Calculated properties

At the r2SCAN+rVV10 level, a C atom (in C8H26N4Sn; bonded to 3 H and N; one of 8 alike) of reacted Sn(NMe2)4 (turned into C8H26N4Sn (with H2 from the slab, on Ge)) on Si0.5Ge0.5(100) with Si–OH and Ge–H on every dimer, alternating sides along the dimer row (θ = 0.82 nm⁻²) (remark: one random arrangement of the alloy; other products may be lower) shows a d(C–H) of 1.09 Å, a d(C–N) of 1.46 Å and a height relative to the topmost heavy atom of the surface before adsorption of 1.5 Å.
According to HSE06, Au on Si's site next to Sb on Si's site in diamond cubic Si (space group Fd-3m) (charge +1, spin 1/2, about Cs symmetry, nucleus: Si with 3 Si at 2.32 to 2.35 Å and 1 Au at 2.42 Å, with the most spin) (remark: the ground state is unsure; the isotropic part lacks core polarization) has a Fermi-contact hyperfine coupling a for silicon-29 of -86.3 MHz and a ²⁹Si dipolar hyperfine coupling T (A∥ = a_iso + 2T) of -34.0 MHz.